When rhombohedral Cu4MgTi3 (R-3m) is calculated with EAM (force field) (remark: without LO-TO splitting), the ω_max(Γ) is 324 cm^-1.
We ran SevenNet-l3i5 (machine-learned potential) on monoclinic Co2O8Ti3 (C2/m) (remark: without LO-TO splitting) and found that its ω_max(Γ) is 655 cm^-1.
When monoclinic Br2NbS (C2) is calculated with MACE-MPA-0+D3(BJ) (machine-learned potential) (remark: without LO-TO splitting), the ω_max(Γ) is 372 cm^-1.
We ran r2SCAN on orthorhombic Au7Cu (Cmmm) (remark: without LO-TO splitting) and found that its ω_max(Γ) is 184 cm^-1.
When C14H16Cu2N8S4 (P-1) (at 2 GPa) is calculated with rVV10 (remark: without LO-TO splitting), the ω_max(Γ) is 3453 cm^-1.
When Co3Pd (Pmmn) is calculated with SevenNet-l3i5 (machine-learned potential) (remark: without LO-TO splitting), the ω_max(Γ) is 256 cm^-1.
When BaCaMn4P4 (Pm) is calculated with PET-OMat-S (machine-learned potential) (remark: without LO-TO splitting), the ω_max(Γ) is 399 cm^-1.
When tetragonal Ag2Al2GeTa (I4/mmm) is calculated with PET-OMat-S (machine-learned potential) (remark: without LO-TO splitting), the ω_max(Γ) is 268 cm^-1.
When trigonal Ca2Cl6Pb (P-31m) is calculated with PBEsol+D3(BJ) (remark: without LO-TO splitting), the ω_max(Γ) is 248 cm^-1.
We ran PET-OMAD-S (machine-learned potential) on tetragonal AlCa5Pb4 (P4/mmm) (remark: without LO-TO splitting) and found that its ω_max(Γ) is 215 cm^-1.
When monoclinic Ge2H8NO2P (P21/c) is calculated with r2SCAN+D3(BJ)-ATM (remark: without LO-TO splitting), the ω_max(Γ) is 3202 cm^-1.
We ran GFN1-xTB (tight binding) on monoclinic Al5As2InNP3 (Pm) (remark: without LO-TO splitting) and found that its ω_max(Γ) is 449 cm^-1.